{"compound": "Cu1 Nb3 Ru4", "space_group": "I4/mmm", "system": "(001) plane strained biaxially by -1.2%", "method": "r²SCAN", "lattice constant a [Å]": 4.369, "lattice constant c [Å]": 12.45, "density [g/cm³]": 10.44, "mean distance to the nearest neighbour [Å]": 2.630, "shortest distance from Cu to its first shell of neighbours [Å]": 2.694, "longest distance from Cu to its first shell of neighbours [Å]": 3.089}
{"compound": "Cr1 Ti1 V2", "space_group": "P4/mmm", "method": "r²SCAN", "lattice constant a [Å]": 2.943, "lattice constant c [Å]": 6.310, "density [g/cm³]": 6.129, "mean distance to the nearest neighbour [Å]": 2.557}